Computed values

Ti₂PS₂ (space group R3̄m) by rVV10 -> atomic volume 18.1 Å³ per atom
TaPt (space group Pmma) by SevenNet-0 (machine-learned potential) -> atomic volume 16.5 Å³ per atom
CaCo₄In₆ (space group I4̄2m) by SevenNet-0 (machine-learned potential) -> atomic volume 19.7 Å³ per atom
Sr₂SiF₈ (space group C2/m) by r2SCAN -> atomic volume 14.1 Å³ per atom
BaAgBiTe₃ (space group P2₁/m) by r2SCAN+rVV10 -> atomic volume 34.1 Å³ per atom
Ga₃Al₂BAs₆ (space group Cm) by PET-OMAD-S (machine-learned potential) -> atomic volume 21.1 Å³ per atom
InHfZr₄N₄ (space group Cm) by BEEF-vdW -> atomic volume 14.8 Å³ per atom
WPt₃ (space group P6₃/mmc) by PBEsol -> atomic volume 15.1 Å³ per atom